First-principles data

Crystal, Space group, Case, Functional, c-axis length [Å], Theoretical density [g/cm^3], Mean nearest-neighbour (NN) spacing [Å], Shortest Cr–neighbor distance in the first coordination shell [Å], Longest Cr bond length in the first coordination shell [Å], Relative change in the (10-10) interplanar spacing [%], expt.
K3NaCr2O8, P-3m1, -2% biaxial strain in the (10-10) plane, DFT (PBEsol), 7.335, 2.887, 1.900, 1.624, 1.655, 1.457, "unstrained K3NaCr2O8 (P-3m1): a = 5.858, c = 7.523 Å; unstrained K3NaCr2O8 (hexagonal, P-3m1): density 2.767 g/cm³"